1. PtPd2NiSi4 [Pm, monoclinic], -1.5% (001) biaxial strain: DFT-PBE DOS within ~0.2 eV of E_F 0.325 states/eV per atom, total energy per atom referenced to zero strain 4.657 meV atom⁻¹, mean in-plane stress σ_∥ (positive = tensile) -3.486 GPa
2. HfZrCl6 [P312, trigonal], at 3 gigapascals: DFT (LDA) DOS within ~0.2 eV of E_F 0.632 states/eV per atom
3. ScNbS4 [P2/m, monoclinic], +0.75% (100) biaxial strain: DFT-PBEsol DOS within ~0.2 eV of E_F 0.134 states/eV per atom
4. InTaSe4 [P-6m2, hexagonal], at 2 gigapascals: DFT-r2SCAN DOS within ~0.2 eV of E_F 0.761 states/eV per atom
5. Ni2AgCu3 [Pm], +2.4% biaxial strain in the (001) plane: DFT (LDA) DOS within ~0.2 eV of E_F 0.612 states/eV per atom, total energy per atom referenced to zero strain 12.75 meV atom⁻¹, mean in-plane stress σ_∥ (positive = tensile) 7.184 GPa
6. ZnIn [Pmma, orthorhombic], fixed MgZn cell: DFT-PBEsol DOS within ~0.2 eV of E_F 0.370 states/eV per atom
7. MnFeCoNi5 [Pmm2, orthorhombic], +1.2% (001) biaxial strain: DFT-PBE DOS within ~0.2 eV of E_F 0.744 states/eV per atom, near-E_F spin polarization -20.80 %, maximum spin magnetic moment on a single atom 3.045 μB
8. TiSi (titanium monosilicide) [Cmmm, orthorhombic], ε_[100] = -1%, uniaxial: rSCAN DOS within ~0.2 eV of E_F 0.536 states/eV per atom
9. WMoReS6, atomically thin sheet, uniaxial strain ε_yy = +2.4%, y in-plane and ⊥ shortest lattice vector: MS2 DOS within ~0.2 eV of E_F 0.398 states/eV per atom
10. TiTa2NbC4 [Cmmm, orthorhombic], sheared by +6.75% between the [100] and [001] axes: DFT-r2SCAN DOS within ~0.2 eV of E_F 0.322 states/eV per atom, total energy per atom referenced to zero strain 42.22 meV atom⁻¹, τ 18.58 GPa
11. GeSi4C5 [R3m], at 3 GPa: GFN1-xTB (tight binding) (remark: doubtful: it relaxed to a cell whose proportions differ from the given one's by over 8%) DOS within ~0.2 eV of E_F 0.269 states/eV per atom
12. Ta3Nb2Ru5 [P4/mmm], -1% biaxial strain in the (110) plane: DFT (LDA) DOS within ~0.2 eV of E_F 1.011 states/eV per atom
13. VGe3 [Pm-3n]: DFT-PBEsol DOS within ~0.2 eV of E_F 0.550 states/eV per atom, maximum spin magnetic moment on a single atom 1.359 μB
14. GeSi3C6 [Cm, monoclinic], +2% (001) biaxial strain: DFT-PBE DOS within ~0.2 eV of E_F 0.155 states/eV per atom, total energy per atom referenced to zero strain 8.743 meV atom⁻¹, mean in-plane stress σ_∥ (positive = tensile) 7.276 GPa
15. Sr2RhO4 (distrontium rhodate) [I4/mmm, tetragonal]: DFT (LDA) DOS within ~0.2 eV of E_F 0.583 states/eV per atom, near-E_F spin polarization -13.03 %, maximum spin magnetic moment on a single atom 0.306 μB
16. Y2AgGa [P4/mmm], at 3 GPa: DFT-PBE DOS within ~0.2 eV of E_F 0.664 states/eV per atom, average v_F 3.427 10⁵ m/s
17. Ti2MoN3 [P-3m1]: DFT (LDA) DOS within ~0.2 eV of E_F 0.509 states/eV per atom
18. Hf7V [P-6m2, hexagonal]: DFT-PBEsol (remark: doubtful: the average over energy may be far from the value at the Fermi level itself, and can even change the other way) DOS within ~0.2 eV of E_F 1.213 states/eV per atom
19. B2 MgAg [Pm-3m, cubic], at 2 gigapascals: vdW-DF-C09 DOS within ~0.2 eV of E_F 0.269 states/eV per atom, average v_F 13.47 10⁵ m/s
20. PbSiGe2 [P-4m2]: AM05 (remark: doubtful) DOS within ~0.2 eV of E_F 0.096 states/eV per atom
21. CrMnTe2 [R3m]: DFT-PBE DOS within ~0.2 eV of E_F 0.510 states/eV per atom, average v_F 3.430 10⁵ m/s, maximum spin magnetic moment on a single atom 4.283 μB
22. Pt3Zn3Bi2 [Pmm2, orthorhombic]: WC DOS within ~0.2 eV of E_F 0.397 states/eV per atom
23. W3Mo2 [C2/m, monoclinic], +1.6% (001) biaxial strain, out-of-plane dimension fixed: DFT-r2SCAN DOS within ~0.2 eV of E_F 0.471 states/eV per atom, total energy per atom referenced to zero strain 16.60 meV atom⁻¹, mean in-plane stress σ_∥ (positive = tensile) 10.40 GPa
24. Sn4ZnSe5 [I4/mmm, tetragonal], at 2 gigapascals: DFT (LDA) DOS within ~0.2 eV of E_F 0.111 states/eV per atom
25. TaNbCN [P3m1, trigonal], -1.2% (0001) biaxial strain: PW91 DOS within ~0.2 eV of E_F 0.583 states/eV per atom
26. W2IrAg [Pmm2, orthorhombic], at 3 gigapascals: LAK DOS within ~0.2 eV of E_F 0.604 states/eV per atom, average v_F 4.142 10⁵ m/s
27. WRu [P4/mmm]: DFT-PBEsol DOS within ~0.2 eV of E_F 0.941 states/eV per atom, average v_F 6.281 10⁵ m/s
28. K2TiMoO6 [P4/mmm, tetragonal]: DFT-PBEsol DOS within ~0.2 eV of E_F 0.093 states/eV per atom
29. Nb4TaN5 [R-3m]: DFT-PBE DOS within ~0.2 eV of E_F 0.453 states/eV per atom
30. Sr2Ag2AsSb [P-6m2, hexagonal]: DFT-r2SCAN (remark: doubtful) DOS within ~0.2 eV of E_F 0.012 states/eV per atom
31. La2Co2I [P-6m2]: DFT-PBEsol DOS within ~0.2 eV of E_F 0.797 states/eV per atom
32. IrMoO5 [Amm2, orthorhombic]: rSCAN DOS within ~0.2 eV of E_F 0.245 states/eV per atom